* HfSi2O6 (C2): PBE crystal density 3.766 g/cm^3, mean distance to the closest neighbouring atom 1.666 Å, unit-cell edge length a 9.901 Å, unit-cell parameter b 5.011 Å, lattice parameter c 5.879 Å, lattice parameter β (conventional cell) 91.82 degrees
* GaN (P-6m2): GFN1-xTB (tight binding) energy relative to wurtzite 586.8 meV/atom
* monoclinic Hf₂N₅Ti₂V (C2/m), -1% (001) biaxial strain: r2SCAN mean atomic volume 10.2 A^3/atom
* wurtzite ZnSe (P63mc), +1% biaxial strain in the (0001) plane: PBEsol computed band-gap energy 1.26 eV; vs expt.: unstrained ZnSe (wurtzite, P63mc): band gap 2.8 eV (300 K, direct)
* Na2TaNbO6 (R3), +0.75% shear strain between [1-100] and [0001]: PBEsol strain energy Es 0.058 meV/atom, shear stress σs 0.205 GPa
* monoclinic AsIn₈P₇ (Cm): PET-MAD-S 1.6 (machine-learned potential) mean atomic volume 26.0 A^3/atom
* tetragonal AsW (I4₁md): PBEsol density of states within about 0.2 eV of the Fermi energy 0.634 states/eV per atom, Fermi velocity averaged over the Fermi surface 4.093 10⁵ m/s, Hill shear modulus 87.26 GPa, VRH-averaged elastic modulus E 231.5 GPa, second-order elastic constant C11 335.1 GPa, second-order elastic constant C12 196.4 GPa
* WMoS2Se2 (P-6m2): MACE-MPA-0+D3(BJ) (machine-learned potential) min. optical phonon freq. at Γ (imag. as negative) 21.37 cm-1